Simulation summary

WTaTiN3 (No. 6), pressure: 4.5 GPa / rev-vdW-DF2 / density of electronic states g(E) within roughly 0.4 eV on either side of the Fermi level 0.201 states/eV per atom
NiHfSi2 (No. 25) / GGA-PBEsol / density of electronic states g(E) within roughly 0.4 eV on either side of the Fermi level 0.412 states/eV per atom
Ni7Si4 (No. 187), +3% equibiaxial strain in (0001), other strain components zero / GGA-PBEsol / density of electronic states g(E) within roughly 0.4 eV on either side of the Fermi level 0.525 states/eV per atom / strain energy 31.04 meV per atom / mean in-plane normal stress in the tension-positive convention 14.03 GPa
ordered As2Se0.5S0.5 (No. 164) / r2SCAN+rVV10 / density of electronic states g(E) within roughly 0.4 eV on either side of the Fermi level 0.369 states/eV per atom
Fe4MnV (No. 187), +3% equibiaxial strain in (0001), other strain components zero / WC (remark: doubtful: the average over energy may be far from the value at the Fermi level itself, and can even change the other way) / density of electronic states g(E) within roughly 0.4 eV on either side of the Fermi level 1.203 states/eV per atom / spin polarization P close to the Fermi level -3.57 %
VNbO4 (Pmma), no spin / PBE+U (remark: doubtful: the average over energy may be far from the value at the Fermi level itself, and can even change the other way) / density of electronic states g(E) within roughly 0.4 eV on either side of the Fermi level 0.430 states/eV per atom
HfTi2VO8 (P-4m2), +3.6% biaxial strain in the (001) plane / vdW-DF2 / density of electronic states g(E) within roughly 0.4 eV on either side of the Fermi level 0.280 states/eV per atom / spin polarization P close to the Fermi level 88.94 % / maximum local spin moment 0.915 Bohr magnetons
Cr4O5 (No. 63) / GGA-PBEsol (remark: doubtful: the average over energy may be far from the value at the Fermi level itself, and can even change the other way) / density of electronic states g(E) within roughly 0.4 eV on either side of the Fermi level 0.335 states/eV per atom / spin polarization P close to the Fermi level 58.19 %
CaMg (Pm-3m) / DFT-LDA / density of electronic states g(E) within roughly 0.4 eV on either side of the Fermi level 0.778 states/eV per atom
ReMo3S8 (No. 25), uniaxially strained by +3% along [100] / AM05 (remark: doubtful) / density of electronic states g(E) within roughly 0.4 eV on either side of the Fermi level 0.269 states/eV per atom
Ni11Fe4Mn (No. 8) / AM05 / density of electronic states g(E) within roughly 0.4 eV on either side of the Fermi level 1.051 states/eV per atom / spin polarization P close to the Fermi level -46.67 % / maximum local spin moment 3.079 Bohr magnetons
VTiO4 (No. 31), +1.5% (001) biaxial strain / GGA-PBEsol / density of electronic states g(E) within roughly 0.4 eV on either side of the Fermi level 0.361 states/eV per atom / spin polarization P close to the Fermi level 90.08 % / maximum local spin moment 0.772 Bohr magnetons / strain energy 4.382 meV per atom / mean in-plane normal stress in the tension-positive convention 4.777 GPa
ordered W0.6Mo0.4Si2 (No. 69) / GGA-PBEsol / density of electronic states g(E) within roughly 0.4 eV on either side of the Fermi level 0.122 states/eV per atom
H2MnFeO4 (No. 26), uniaxially strained by -1.5% along [010] / r²SCAN / density of electronic states g(E) within roughly 0.4 eV on either side of the Fermi level 0.226 states/eV per atom / spin polarization P close to the Fermi level -100 % / maximum local spin moment 3.991 Bohr magnetons / strain energy 1.019 meV per atom / uniaxial stress (tension positive) -2.217 GPa
NbZr2HfO8 (No. 25) / SCAN (remark: doubtful) / density of electronic states g(E) within roughly 0.4 eV on either side of the Fermi level 0.255 states/eV per atom
CuGe2Zn3O6 (No. 99) / GGA-PBE (remark: doubtful) / density of electronic states g(E) within roughly 0.4 eV on either side of the Fermi level 0.154 states/eV per atom
ordered Sn0.75Si0.25Se2 (No. 47) / r²SCAN / density of electronic states g(E) within roughly 0.4 eV on either side of the Fermi level 0.285 states/eV per atom
ordered Hf0.25Zr0.5Ti0.25Si (No. 6), -3% equibiaxial strain in (001), other strain components zero / r²SCAN (remark: doubtful: the average over energy may be far from the value at the Fermi level itself, and can even change the other way) / density of electronic states g(E) within roughly 0.4 eV on either side of the Fermi level 0.287 states/eV per atom
Ni5Pt4Fe2Pd (No. 25) / DFT-LDA / density of electronic states g(E) within roughly 0.4 eV on either side of the Fermi level 1.100 states/eV per atom / spin polarization P close to the Fermi level -33.96 % / maximum local spin moment 2.861 Bohr magnetons
Ta3CaPb2O9 (No. 123), +1% equibiaxial strain in (001), other strain components zero / GGA-PBEsol / density of electronic states g(E) within roughly 0.4 eV on either side of the Fermi level 0.357 states/eV per atom / strain energy 3.586 meV per atom / mean in-plane normal stress in the tension-positive convention 4.711 GPa
Nb4TiHf2N7 (No. 44), +3.38% shear, axes [100] and [001] / GGA-PBEsol / density of electronic states g(E) within roughly 0.4 eV on either side of the Fermi level 0.414 states/eV per atom / strain energy 9.595 meV per atom / shear stress 8.569 GPa
Cr3Mo4TiN8 (No. 156), pressure: 4 GPa / GGA-PBEsol / density of electronic states g(E) within roughly 0.4 eV on either side of the Fermi level 0.528 states/eV per atom
Co5La (No. 66), -3.6% axial strain along [010] at fixed cross-section / DFT-LDA (remark: doubtful) / density of electronic states g(E) within roughly 0.4 eV on either side of the Fermi level 1.617 states/eV per atom / spin polarization P close to the Fermi level -35.87 % / strain energy 10.48 meV per atom
Hg4Zn4CuCo (No. 35), -3.6% axial strain along [100] at fixed cross-section / GGA-PBE / density of electronic states g(E) within roughly 0.4 eV on either side of the Fermi level 0.292 states/eV per atom / strain energy 8.605 meV per atom / uniaxial stress (tension positive) -3.959 GPa